First-principles data

Q: What does rev-vdW-DF2 give for HCOO adsorbed on Ru(10-11) (0.93 nm² of surface per periodic cell)?
A: The coverage-dependent average formation energy per adsorbate, θ = 7.6 nm⁻², relative to H2O, CH4 and H2 in the gas phase is 0.65 eV, the coverage-dependent average formation energy per adsorbate, θ = 8.6 nm⁻², relative to H2O, CH4 and H2 in the gas phase is 0.99 eV and the coverage-dependent average formation energy per adsorbate, θ = 10.8 nm⁻², relative to H2O, CH4 and H2 in the gas phase is 1.59 eV.

Q: What does transition-state theory on r²SCAN+rVV10 give for MoO2Cl2 adsorbed on a full inhibitor layer of acetic acid (bound by AcOH → C2H3O2* + ½ H2; 6.7 per nm²), less one molecule per cell, on bare Cu(111) (1.48 nm² cell, gas at 10 Pa) (remark: not checked against measurements; it binds more strongly between the inhibitors; rates may be too high at low temperature; with estimated vibrations)?
A: The log10 of the fractional coverage of physisorbed or chemisorbed intact molecules in equilibrium with the gas at 400 °C, not counting reactions is -8.5.

Task: estimate the optB88-vdW//rev-vdW-DF2 result for COH(a) → OH(a) + C(a), TiN(100), N/Ti termination (remark: not checked against measurements).
Answer: reaction energy for separately adsorbed reactants and products -0.78 eV

Task: estimate the binary-encounter-Bethe (BEB) theory on Hartree-Fock orbitals with an ωB97M-V threshold result for gaseous GeMe3(NH2) (name: aminotrimethylgermane) (remark: not checked against measurements).
Answer: electron-impact total ionization cross section (TICS) at 10 eV 0.135 Å², electron-impact total ionization cross section (TICS) at 12 eV 0.560 Å², electron-impact total ionization cross section (TICS) at 15 eV 1.76 Å², electron-impact total ionization cross section (TICS) at 20 eV 5.19 Å², electron-impact total ionization cross section (TICS) at 30 eV 10.1 Å² and electron-impact total ionization cross section (TICS) at 50 eV 14.0 Å²

Task: estimate the RPBE//rev-vdW-DF2 result for the reaction HCl* → Cl* + H* on Si-terminated tetragonal MoSi2(112) precovered with 9.7 N per nm² (1.24 nm² cell) (remark: not checked against measurements; the surface itself rearranges; an adsorbed state may be short-lived; only a state on top of the layer, and a chemisorbed one may have been missed; the layer rearranges into a lower form than its reference; the layer has a lower arrangement that the search missed; may include a further rebuilding of the surface).
Answer: reaction energy for separately adsorbed reactants and products -1.91 eV

Task: estimate the B2GP-PLYP-D3(BJ)//ωB97X-D3(BJ) result for the gas-phase dissociative electron attachment e⁻ + AlEtCl → AlCl + C2H5⁻ (remark: not checked against measurements).
Answer: 0 K thermochemical threshold energy 1.56 eV

Q: What does r²SCAN+rVV10 give for the reaction Ga(C2H5)3(g) → Ga(C2H5)2* + C2H5* (dissociative adsorption; the two halves go to facing atoms of two dimer rows) at whichever two nearby dimer atoms give the lowest path (bare Si and bare Si) on clean Si(001)-2×1 (2.36 nm² cell) (remark: a state with two lone dangling bonds may have a lower, spin-polarized form)?
A: The new Ga-Si bond length in the product is 2.43 Å and the new C-Si bond length in the product is 1.90 Å.

Task: estimate the harmonic transition-state theory on optB88-vdW//rev-vdW-DF2 result for the surface reaction CH3N* → CH3* + N* on the Al-terminated γ-TiAl(110) surface (remark: the same calculation in rev-vdW-DF2 missed its lab check on barriers).
Answer: 200 °C forward rate constant, log10(k/s⁻¹) 2.5, 300 °C forward rate constant, log10(k/s⁻¹) 4.3 and 400 °C forward rate constant, log10(k/s⁻¹) 5.7

Task: estimate the r²SCAN result for an O atom (of a hydroxyl; neighbours Zn at 2.03 Å (which has 3 O), In at 2.18 Å (5 O), In at 2.36 Å (6 O); H at 1.002 Å; 1.0 Å from the defect) at interstitial H (charge -1; as a hydroxyl; nearest metals Zn at 2.4 Å, In at 2.6 Å, Zn at 2.6 Å, In at 2.7 Å and Zn at 2.9 Å) in amorphous 5:1:3 indium-gallium-zinc oxide (remark: such values missed their lab check; a learned potential made the glass; it may ionize in a larger cell; metals trap two of the electrons, and in HSE06 such forms are almost never as stable as charge +1; includes a lasting rearrangement of the glass).
Answer: oxygen-17 quadrupolar coupling C_Q -3.96 MHz and EFG tensor asymmetry 0.48

Task: estimate the r²SCAN + Boltzmann transport with electron-phonon scattering result for CaAu in Cmcm (axes a < c < b) (remark: this method missed its lab check).
Answer: electron-phonon resistivity at 295 K along [100] 21.8 micro-ohm cm, electron-phonon resistivity at 295 K along [010] 18.4 micro-ohm cm, c-axis phonon-limited resistivity at 295 K 9.94 micro-ohm cm, phonon-limited ρ (295 K, from direction-averaged σ) 14.9 micro-ohm cm and phonon-limited electron mean free path at 295 K, calculated as ρλ divided by the phonon-limited resistivity 9.19 nm

Q: What does transition-state theory on HSE06-D3(BJ)//r²SCAN+rVV10 give for the reaction O-Hf(NEtMe)3* + H2O → O-Hf(NEtMe)2(OH)* + HNEtMe (co-reactant's ligand exchange; following O-H* + Hf(NEtMe)4 → O-Hf(NEtMe)3* + HNEtMe; the grafted Hf is bonded to one O and one OH of the surface) on amorphous Ta2O5 with a surface OH concentration of 4.7 per nm² (cell cross-section 1.27 nm² parallel to the surface) (remark: r2SCAN+rVV10 missed its lab check on barriers; a barrierless path may exist; a higher saddle may lie on the way; one patch of a glass that a learned potential made)?
A: The lg(k/s⁻¹), adsorbed state → TS, at 300 °C is 5.7 and the lg(k/s⁻¹), adsorbed state → TS, at 400 °C is 6.7.

Task: estimate the optB88-vdW//rev-vdW-DF2 result for the loss of one H atom from adsorbed BH3 to the Mo(110) surface, leaving BH2* and H*, at a (CH3)3CN precoverage of 2.9 per nm² (1.75 nm² of surface per periodic cell) (remark: the same calculation in rev-vdW-DF2 missed its lab check on clean surfaces' barriers; the barrier may be too high, as the path starts above the reactants' lowest state; the clean surface's cell may differ in width).
Answer: ΔE_TS relative to the clean surface (gas-phase reference for both) 0.10 eV

Q: What does HSE06-D3(BJ)//r²SCAN+rVV10 give for the reaction [C7H17NO2Si]H* + Hf(NMe2)4 → [C7H17NO2Si]Hf(NMe2)3* + HNMe2 (Hf(NMe2)4 = tetrakis(dimethylamido)hafnium) at a full inhibitor layer of (3-aminopropyl)triethoxysilane (bound by APTES + H* → SiC7H18NO2* + C2H6O; 1.4 per nm²) on OH-terminated amorphous SiO2 (4.1 OH nm⁻²) (cell footprint 1.45 nm²) (remark: not checked against measurements; a higher saddle may lie on the way; one patch of a glass that a learned potential made; the slab has a lower form)?
A: The ΔE‡ relative to the separated reactants is -0.27 eV and the activation energy E_a referenced to the adsorbed state is 0.46 eV.

Q: What does transition-state theory on HSE06-D3(BJ)//r²SCAN+rVV10 give for the reaction [C5H13O2Si]* + HfCp(NMe2)3 → NMe2* + [C5H13O2Si]Hf(C5H5)(NMe2)2* (HfCp(NMe2)3 = (cyclopentadienyl)tris(dimethylamido)hafnium) at a full inhibitor layer of trimethoxy(propyl)silane (bound by Si(nPr)(OMe)3 + H* → SiC5H13O2* + CH4O; 2.5 per nm²) on OH-terminated amorphous HfO2 (6.7 OH nm⁻²) (at a gas pressure of 10 Pa, in a 1.19 nm² simulation cell) (remark: not checked against measurements; from a constrained structure, not a true saddle; one patch of a glass that a learned potential made; the final products' energy is unknown; with estimated vibrations)?
A: The log10 of the net turnover frequency in s⁻¹ at 150 °C, neglecting competing reactions is -37.7, the log10 of the net turnover frequency in s⁻¹ at 250 °C, neglecting competing reactions is -31.8 and the log10 of the net turnover frequency in s⁻¹ at 350 °C, neglecting competing reactions is -27.9.

Task: estimate the harmonic transition-state theory on rev-vdW-DF2 result for the reaction CH3C(O)NCH2* + O* → CH3C(O)NCH* + OH* on the Co(0001) surface (remark: this method missed its lab check on barriers).
Answer: base-10 logarithm of the per-site forward rate constant in s⁻¹ at 200 °C and unit coverages 2.8, base-10 logarithm of the per-site forward rate constant in s⁻¹ at 300 °C and unit coverages 4.6, base-10 logarithm of the per-site forward rate constant in s⁻¹ at 400 °C and unit coverages 5.9 and base-10 logarithm of the per-site reverse rate constant in s⁻¹ at 300 °C and unit coverages 6.0

Task: estimate the RPBE-D3//r²SCAN+rVV10 result for pyridine adsorbed on fluorinated β-Ga2O3(010), with 2.9 terminal F and 8.7 bridging F per nm² (molecular adsorption, coverage 0.73 nm⁻²) (remark: not checked against measurements; the surface is metastable, as it has a lower form).
Answer: adsorption energy E_ads (negative = exothermic) -1.74 eV

Q: What does HSE give for a Ga atom (bonded to 3 N at 1.90 to 1.93 Å; 1.9 Å from the defect's centre; 0.8 Å into the GaN from the interface at the Ga face (0001) of GaN) at an N vacancy (charge +1; 1.4 Å into the GaN from the interface at the Ga face (0001) of GaN) in a stack of Si3N4/GaN stack with interfaces on the polar GaN faces (remark: one small model of the interface)?
A: The ground-state Ga partial charge from intrinsic atomic orbitals is 0.66 e.

Q: What does RPBE give for a 3-atom Ti cluster on bare β-Mo2N(001) (putative global minimum, unreacted with the surface) (remark: the same calculation in r2SCAN+rVV10 missed its lab check; rests on an intact structure that is metastable against reacting with the surface)?
A: The energy to remove one atom from the cluster as an isolated adatom is 0.87 eV.

Task: estimate the r²SCAN ΔSCF on r²SCAN+rVV10 geometries result for a Si atom (in C3H9Si; bonded to 3 C, and to O of the surface) of reacted SiMe3Cl (split into C3H9Si (on O) and Cl (on Mg)) on clean MgO(100) (surface coverage 0.71 nm⁻²) (remark: not checked against measurements; other products may be lower).
Answer: ΔE_B(Si 2p3/2) relative to Si bound to one Cl and 3 C in gaseous (CH3)3SiCl -1.36 eV, initial-state part of the Si 2p3/2 shift (relative to Si bonded to 3 C and Cl in gaseous SiMe3Cl) -0.50 eV and final-state (screening) part of the Si 2p3/2 shift (relative to Si bonded to 3 C and Cl in gaseous SiMe3Cl) -0.86 eV

Q: What does r²SCAN give for an In atom (with a share of the trapped electrons; neighbours O at 2.12, 2.18, 2.20 and 2.33 Å; nearest metal In at 2.98 Å; 1.92 Å from the defect) at an O vacancy (charge 0; the missing O was bonded to 4 In; nearest metals In at 1.7 Å, In at 1.9 Å, In at 2.4 Å, In at 2.7 Å and In at 3.6 Å) in amorphous In-Ga-Zn oxide (In:Ga:Zn = 2:1:1) (remark: a learned potential made the glass)?
A: The gain ΔN_s in sphere-integrated s-state occupation, referenced to the same atom in the defect-free system is 0.08.

Task: estimate the LAK on r²SCAN geometries result for an O atom (bonded to 2 In, 1 Ga and 1 Zn; 3.60 Å from the defect) at interstitial H (charge +1; as a hydroxyl; nearest metals Zn at 2.3 Å, Zn at 2.4 Å, In at 2.5 Å, Ga at 2.7 Å and Ga at 3.4 Å) in amorphous InGaZnO4 of low density (5.53 g/cm³) (remark: such values missed their lab check; a learned potential made the glass; the sign means little, as η is near 1).
Answer: oxygen-17 quadrupolar coupling C_Q 2.45 MHz

Task: estimate the rev-vdW-DF2 result for Hf5Al3 in No. 193 (remark: has imaginary modes).
Answer: V/N 20.0 Å3/atom

Q: What does B2GP-PLYP-D3(BJ)//ωB97X-D3(BJ) give for the electron-impact fragmentation of PtO(OH)2 gas into the positive ion PtO(OH)⁺ and the negative ion OH⁻ (remark: not checked against measurements)?
A: The 0 K thermochemical threshold energy is 9.96 eV.

Task: estimate the r²SCAN result for C on N's site next to interstitial H in h-BN in P63/mmc (at the measured lattice, charge 0, C3v symmetry, atom: the defect's H, with 1 C as neighbours).
Answer: on-site IFC along the stiffest principal axis (rest of the lattice fixed) 30.6 eV/Å², middle eigenvalue of the on-site force-constant matrix with all other atoms held fixed 2.04 eV/Å², self-force constant along the softest principal axis with the rest of the lattice frozen 2.02 eV/Å² and E_ZP(H) − E_ZP(D) in the harmonic approximation 76 meV

Task: estimate the harmonic transition-state theory on RPBE//rev-vdW-DF2 result for CH3CH2CH3* → CH3CH2CH2* + H* on Hf/N-terminated HfN(100) (remark: the program warned about an electronic state).
Answer: base-10 logarithm of the per-site reverse rate constant in s⁻¹ at 300 °C and unit coverages -1.7 and log10 of the reaction probability per incident gas molecule at 300 °C -17.8

Q: What does rev-vdW-DF2 give for CH3CO adsorbed on the Ir(111) surface precovered with 7.8 × 10^14 CO/cm² (1.03 nm² of surface per periodic cell) (remark: the layer rearranges into a higher form than its reference, and a lower one may exist)?
A: The net Bader charge of the adsorbate is -0.18 e, the change in work function due to adsorption is -0.37 eV and the highest-frequency harmonic mode of the adsorbate is 3076 1/cm.

Q: What does HISS give for self-trapped holes (a peroxide at charge +2) in amorphous In-Ga oxide (In:Ga = 3:1) (on atoms within a few Å of an O site at the top of the valence band, originally bonded to Ga at 1.81 Å, In at 2.08 Å, In at 2.09 Å) (remark: a learned potential made the glass; not checked against measurements, and a related check on crystals missed; a single hole may be bound too weakly; one site in one model)?
A: The double donor level (+2/+1) below E_c is 1.24 eV, the donor level (+1/0) below E_c is 2.17 eV, the double donor level (+2/+1) above E_v is 1.99 eV and the donor level (+1/0) above E_v is 1.05 eV.

Q: What does r²SCAN give for amorphous In-Ga oxide (In:Ga = 1:5) (remark: a learned potential made the glass)?
A: The fraction of In atoms with coordination number 4 is 3 %, the fraction of In atoms with coordination number 5 is 39 % and the fraction of In atoms with coordination number 6 is 58 %.

Task: estimate the scalar-relativistic Hartree-Fock result for an isolated pair of neutral Nb and In atoms (lowest electronic state found, relative to the separate atoms) (remark: not checked against measurements).
Answer: interatomic potential energy U(r) at r = 2.4 Å 0.468 eV

Task: estimate the PBEsol ΔSCF on r²SCAN+rVV10 geometries result for a B atom (in BCl2; bonded to 2 Cl, and to N of the surface) of reacted BCl3 (split into BCl2 (on N and Si) and Cl (on Si)) on bare (0001) β-Si3N4 (surface coverage 0.67 nm⁻²) (remark: its lab check passed, but had no case like this; the surface is metastable, as it has a lower form; other products may be lower; less sure, as electrons probably drifted into a level that the hole pulls down).
Answer: B 1s binding energy (referenced to the vacuum level of the adsorbate-free surface, calibrated to one measured line) 198.69 eV

Q: What does r²SCAN+rVV10 give for the etch step *Rh + *Br → RhBr(g) (the Rh is an adatom, and takes Br from the terrace) on Rh(111) at a terrace loading of 1.0 Br/nm² (simulation cell with a 0.99 nm² cross-section parallel to the surface) (remark: not checked against measurements; r2SCAN+rVV10's magnetism here may be an artefact; the open-shell product is less sure)?
A: The E_rxn to the isolated products is 4.36 eV and the ΔE_des of the gaseous product is 4.36 eV.

Q: What does LAK on r²SCAN geometries give for an O atom (neighbours Zn at 2.00 Å (which has 4 O), In at 2.08 Å (4 O), In at 2.17 Å (5 O), In at 2.31 Å (6 O); 2.79 Å from the defect) at an O vacancy (charge +1; the missing O was bonded to 3 In; nearest metals In at 1.9 Å, In at 2.1 Å, In at 2.2 Å, Zn at 3.5 Å and Zn at 3.6 Å) in amorphous ternary oxide containing indium and zinc in a mole ratio of 2 to 1 (remark: not checked against measurements; a learned potential made the glass; the structure isn't a minimum in HSE06; it may ionize in a larger cell; this form is never the stable one in HSE06)?
A: The isotropic ¹⁷O hyperfine constant a_iso is -53.6 MHz, the smallest-magnitude ¹⁷O A-tensor principal component is -44.1 MHz, the ¹⁷O hyperfine coupling A_yy (intermediate-magnitude principal value) is -44.3 MHz and the principal ¹⁷O hyperfine coupling constant of largest magnitude is -72.2 MHz.